DFT results

| Compound | Space group | Functional | Remark | Result |
|---|---|---|---|---|
| Rh8Co | I4/mmm | PBEsol+DMFT | - | largest lasting moment of a d shell in the paramagnet 0.706 μB; largest instantaneous moment of a d shell 1.683 μB; mass enhancement of the quasiparticles 1.369 |
| tetragonal MnFe2In3 | P4/mmm | PBEsol+DMFT | not the ground state | largest lasting moment of a d shell in the paramagnet 3.184 μB; largest instantaneous moment of a d shell 3.401 μB |